DFT results

- a Si vacancy near the interface of SiO2 on relaxed Si0.5Ge0.5(001), 8.9 Å into the Si0.5Ge0.5 from interface 2, at a site bonded to 2 Ge + 2 Si: HISS (remark: one site in one model; one charge is only metastable; a nearby site is lower; a lower state of another sort isn't counted; the same calculation in HSE06 missed its lab check) -2/-3 CTL relative to the Si0.5Ge0.5 VBM 1.27 eV, -3/-4 CTL relative to the Si0.5Ge0.5 VBM 1.66 eV